Within r2SCAN+rVV10, the band of the skeletal bend at N bonded to two C and Hf (mixed with the torsion of CH3 bonded to C; skeletal bend at Hf bonded to Ge and three N; the lower in wavenumber of 2 such; one mode per cell) at the reacting site after the step Ge-H* + Hf(NEtMe)4 → Ge-Hf(NEtMe)3* + HNEtMe on Ge(100)-(2×1), with one H on each dimer atom (1.3 nm² cell) (remark: the product may have lower forms) is found to have a share of the named motion in the band of 36 %.
the pre-reaction complex of the gas-phase ligand exchange ScHBr₂ + SiH₄ → ScH₂Br + SiH₃Br (2S+1 = 1) was studied in ωB97M-V//ωB97X-D3(BJ) (remark: not checked against measurements), where its enthalpy at 298 K relative to the separated reactants equals -35.3 kJ/mol.
a bilayer of GaSe-type Ga2SSe (Se-Ga-Ga-S from the bottom) on SnS2 in AbC CaaC stacking (stacking notation starts at the bottom, capitals mark anions, common in-plane lattice imposed on the layers) was studied in HSE06-D3(BJ) on r2SCAN+rVV10 geometries (remark: not checked against measurements), where its electrostatic potential step (vacuum above minus below) equals -220.8 mV.
COOH(ad) on a Mo(110) slab preloaded with 2.3 C5H4Et groups per nm² (slab cell with a surface area of 1.75 nm²) was studied in RPBE//rev-vdW-DF2 (remark: the same calculation in rev-vdW-DF2 missed its lab check on clean surfaces; the clean surface's cell may differ in width), where its change in adsorption energy from the clean surface (positive if weaker) equals 0.62 eV.